Calculated properties

formula, system, theory, remark, oxygen K-edge XAS onset (0.25 Mb cross-section threshold) [eV], spectral centroid Ec of the oxygen K-edge absorption in the range 528 to 548 eV [eV], O K-edge XAS peak position (1st of 3 peaks) [eV], O K-edge absorption peak energy (2nd of 3 peaks) [eV], O K-edge absorption peak energy (3rd of 3 peaks) [eV]
a-InGaZnO₄, "O atom (neighbours Zn at 1.94 Å (which has 4 O), In at 2.07 Å (6 O), In at 2.18 Å (6 O), In at 2.34 Å (6 O); 3.59 Å from the defect) at an O vacancy (charge +2; the missing O was bonded to 2 Ga and 1 Zn; nearest metals Zn at 1.9 Å, Ga at 2.1 Å, Ga at 2.7 Å, In at 3.6 Å and Ga at 3.8 Å), broadening width 1 eV, energies corrected to reproduce the experimental peak in ZnO", r2SCAN with half a core hole, such values missed their lab check; a learned potential made the glass; includes a lasting rearrangement of the glass, 531.55, 538.80, 533.6, 537.4, 540.3